First-principles data

11 atomic planes of N-terminated cubic (rock-salt) TiN(111) sandwiched between two bcc W(110) electrodes, from bottom to top, 10:9:10 cell coincidence, strain no more than 1.3%, close-packed rows aligned; PBEsol (remark: the same calculation in r2SCAN missed its lab check; an idealized interface); work of adhesion (between the TiN and the upper W) 5.39 J/m²
product complex of the gas-phase protolysis Mo(CH2CHCH2)Cp(CO)2 + HCOOH → Mo(CH2CHCH2)(HCOO)(CO)2 + CpH, total electron spin 0; PBE0-D3(BJ)//ωB97X-D3(BJ) (remark: not checked against measurements); enthalpy at 298 K relative to the separated reactants 58.2 kJ/mol
diamond cubic Si (Fd-3m), substitutional Y, ground-state configuration in each charge state; HSE06 (remark: a doubtful electronic state); transition level above the valence band top at a hydrostatic volume change of -1.5% (+1/0) 0.258 eV; transition level above the valence band top at a hydrostatic volume change of +1.5% (+1/0) 0.252 eV; transition level above the valence band top at -2% biaxial strain in the (001) plane in the most favourable orientation (+1/0) 0.177 eV; transition level above the valence band top at +2% biaxial strain in the (001) plane in the most favourable orientation (+1/0) 0.143 eV; transition level above the valence band top at -1% strain under uniaxial stress along [110] in the most favourable orientation (+1/0) 0.182 eV; transition level above the valence band top at +1% strain under uniaxial stress along [110] in the most favourable orientation (+1/0) 0.239 eV
reaction BCl₃(thf)(g) + e⁻ → BCl₂(thf)(g) + Cl⁻(g), thf: tetrahydrofuran; r2SCAN-D4//ωB97X-D3(BJ) (remark: not checked against measurements); thermochemical threshold energy at 0 K 1.24 eV
the reaction AlH2(acac)* → AlH(acac)* + H* on Al/Ir-terminated IrAl(110), acac: acetylacetonate; harmonic transition-state theory on rev-vdW-DF2 (remark: this method missed its lab check on barriers); log10 of the reaction probability per collision from the gas (300 °C) 0.0
o-HfO₂ (Pca2₁, polar), stress-free, uniform polarization reversal with oxygen crossing the cation planes, through Pbcm; PBEsol (remark: not checked against measurements); switching barrier 170.5 meV per formula unit; spontaneous polarization (half the charge switched along c) 67.7 μC/cm²
the reaction Ir(CO)4* → Ir(CO)3* + CO* on Ir(111); RPBE//rev-vdW-DF2 (remark: this method puts whole depositions too far uphill; a ligand is bound by another atom than usual); reaction energy (each species adsorbed separately) -1.10 eV
β-ZrF₄(100) surface, reaction ZrI* + F* + SiI4(g) → ZrI2* + SiFI3(g) at a top Zr atom (originally bonded to 6 F), 1.54 nm² surface cell; RPBE//r2SCAN+rVV10 (remark: not checked against measurements); reaction energy of the ligand's uptake 0.54 eV
Si–O bond cleavage in the silicon oxynitride cluster model Si(NH₂)₃-OSiH₃ by H₃PO₄ in aqueous solution, 3 added explicit waters, c(etchant) = 1 mol/L, along the associative path; r2SCAN-D4/SMD//B3LYP-D4 (remark: this method missed its lab check; in ωB97M-V/SMD it lies below a neighboring minimum, so is no barrier from that side); Gibbs energy of the second transition state relative to the separated reactants (2 H transfers, 25 °C) -3.3 kJ/mol
bare TiN(100) surface, reaction Mo(PhEt)2 → Mo(PhEt)* + PhEt* (Mo(PhEt)2 = bis(ethylbenzene)molybdenum) at a full inhibitor layer of trimethoxy(propyl)silane (bound by Si(nPr)(OMe)3 → SiC5H13O2* + CH3O*; 1.7 per nm²), less one molecule per cell,, 1.78 nm² supercell; rev-vdW-DF2//r2SCAN+rVV10 (remark: not checked against measurements; its electronic state is in doubt); reaction energy (from the separated reactants to the adsorbed products) -0.83 eV
monoclinic ZrO2 (P21/c), interstitial P, in the growth that favours it most, with chemical potentials relative to the elements of 0 eV for P; r2SCAN with HSE06 band edges (remark: a lower state may be missing; not checked against measurements); formation energy with Fermi level in mid gap 2.44 eV
solid HgI2, molecular crystal, space group Cmc21, 2 formula units per primitive cell; rev-vdW-DF2 (remark: this method missed its lab check on differences between like compounds; this functional's sublimation energies depend on the pseudopotentials); static sublimation energy (no vibrations) 87.0 kJ/mol; sublimation enthalpy at 298 K 83.3 kJ/mol; energy to separate the crystal into unrelaxed molecules 95.6 kJ/mol; energy change of a free molecule on relaxing from its shape in the crystal -8.6 kJ/mol
aqueous equilibrium [MoO3Cl]⁻ + Cl⁻ + H2O + H⁺ ⇌ [MoO2Cl2(OH)(H2O)]⁻; ωB97M-V/SMD//B3LYP-D4 with 12 explicit outer waters (remark: not checked against measurements, and ωB97M-V/SMD's mean absolute error on binding constants is 1.8 log units); log10 of the equilibrium constant at 25 °C -2.3; standard Gibbs energy of reaction at 25 °C 13.4 kJ/mol
Ru(0001) with 6.0 Cl per nm² on its terrace, etch step *RuOCl2 + *Cl → RuOCl3(g) (the Ru is an adatom, and takes Cl from the terrace), 1.01 nm² cell; r2SCAN+rVV10 (remark: a structure isn't fully relaxed); Bader charge of the reacting Cl atom at the transition state -0.46 e
wurtzite AlN alloyed with Ca and Si at 8.33% and 8.33% of the cation sites, respectively, biaxially strained (+3%) (0001) film, single Al₄₀Ca₄Si₄N₄₈ SQS, coherent polarization reversal through the layered hexagonal phase; r2SCAN+rVV10 (remark: not checked against measurements); switching barrier 253.8 meV per formula unit; energy of the reversed state relative to the start, with the dopants left in place 3.0 meV per formula unit; spontaneous polarization (half the charge switched along c) 118.7 μC/cm²
the gas-phase dissociative ionization e⁻ + MoCpH2 → MoH2⁺ (rearranged) + Cp + 2 e⁻; r2SCAN-D4//ωB97X-D3(BJ) (remark: not checked against measurements); thermochemical threshold energy at 0 K 10.55 eV